First-principles data

ErHgIn2 [Cmcm] was studied in r2SCAN+rVV10 (remark: 4f moments left out), where its magnetic moment per atom equals 0.00 Bohr magnetons per atom.
Within r2SCAN+U, La3U2O10 [Cm] is found to have a magnetic moment per atom of 0.07 Bohr magnetons per atom.
Within r2SCAN, Nb4W2Mo3 [P-3m1] is found to have a magnetic moment per atom of 0.00 Bohr magnetons per atom.
CaMgSb [P4/nmm] was studied in PBEsol, where its magnetic moment per atom equals 0.00 Bohr magnetons per atom.
Within r2SCAN, Tm2Cu2Pb [Cmmm] (remark: 4f moments left out) is found to have a magnetic moment per atom of 0.00 Bohr magnetons per atom.
Within r2SCAN, Sm2O2Te [I4/mmm] (remark: 4f moments left out) is found to have a magnetic moment per atom of 0.00 Bohr magnetons per atom.
Y4IrSi3 [Pmm2] was studied in r2SCAN (remark: the magnetic order is undecided), where its magnetic moment per atom equals 0.05 Bohr magnetons per atom.
Within r2SCAN+rVV10, ScHfRu2 [Fm-3m] is found to have a magnetic moment per atom of 0.00 Bohr magnetons per atom.
Within rev-vdW-DF2, Zr7TiMo16O64 [C2/m] is found to have a magnetic moment per atom of 0.00 Bohr magnetons per atom.
Hg11Cd12FeO24 [C2/m] was studied in r2SCANh (remark: the magnetic order is undecided), where its magnetic moment per atom equals 0.08 Bohr magnetons per atom.
Rb2GeTeO6 [R3] was studied in r2SCAN+rVV10, where its magnetic moment per atom equals 0.00 Bohr magnetons per atom.
Pt4Cu3Si [I4/mmm] was studied in r2SCAN, where its magnetic moment per atom equals 0.00 Bohr magnetons per atom.